First-principles data

RPBE//rev-vdW-DF2 run on CF3C(O)CCOH adsorbed on Rh(100) (remark: the same calculation in rev-vdW-DF2 missed its lab check on binding energies) finished: harmonic free energy of adsorption at 10 Pa (200 °C) = -1.27 eV, harmonic free energy of adsorption at 10 Pa (300 °C) = -0.95 eV, harmonic free energy of adsorption at 10 Pa (400 °C) = -0.63 eV
r2SCAN+rVV10//rev-vdW-DF2 run on cyclo[C(CH2CH3)(SiI3)CHCHCHCH] adsorbed on Co/Si-terminated CoSi2(110) (remark: the same calculation in rev-vdW-DF2 missed its lab check on binding energies) finished: harmonic free energy of adsorption at 10 Pa (200 °C) = 0.16 eV, harmonic free energy of adsorption at 10 Pa (300 °C) = 0.46 eV, harmonic free energy of adsorption at 10 Pa (400 °C) = 0.75 eV
RPBE//rev-vdW-DF2 run on adsorbed AlClI₂ on Al-terminated NiAl(100) (remark: the same calculation in rev-vdW-DF2 missed its lab check on binding energies; some starts fell apart, so it may be short-lived) finished: harmonic free energy of adsorption at 10 Pa (200 °C) = -0.71 eV, harmonic free energy of adsorption at 10 Pa (300 °C) = -0.44 eV, harmonic free energy of adsorption at 10 Pa (400 °C) = -0.18 eV
rev-vdW-DF2 run on Al(MeCp)I2 adsorbed on Al-terminated D023-ZrAl3(110) (remark: this method missed its lab check on binding energies; some starts fell apart, so it may be short-lived) finished: harmonic free energy of adsorption at 10 Pa (200 °C) = -1.10 eV, harmonic free energy of adsorption at 10 Pa (300 °C) = -0.81 eV, harmonic free energy of adsorption at 10 Pa (400 °C) = -0.53 eV
RPBE//rev-vdW-DF2 run on AlCpI2 adsorbed on Al/Cu-terminated η2-CuAl(001) (axes b < c < a) (remark: the same calculation in rev-vdW-DF2 missed its lab check on binding energies; an adsorbate's ring lies on the surface, and has nearly left its metal) finished: harmonic free energy of adsorption at 10 Pa (200 °C) = 0.45 eV, harmonic free energy of adsorption at 10 Pa (300 °C) = 0.76 eV, harmonic free energy of adsorption at 10 Pa (400 °C) = 1.07 eV
r2SCAN+rVV10//rev-vdW-DF2 run on adsorbed CH₃CH₂CH₂CH₃ on Al-terminated Ni₂Al₃(101̄1) (remark: the same calculation in rev-vdW-DF2 missed its lab check on binding energies) finished: harmonic free energy of adsorption at 10 Pa (200 °C) = 0.69 eV, harmonic free energy of adsorption at 10 Pa (300 °C) = 0.91 eV, harmonic free energy of adsorption at 10 Pa (400 °C) = 1.12 eV
RPBE//rev-vdW-DF2 run on CH3CH2CHCH2 adsorbed on Ir(100) (remark: the same calculation in rev-vdW-DF2 missed its lab check on binding energies) finished: harmonic free energy of adsorption at 10 Pa (200 °C) = 0.71 eV, harmonic free energy of adsorption at 10 Pa (300 °C) = 0.98 eV, harmonic free energy of adsorption at 10 Pa (400 °C) = 1.26 eV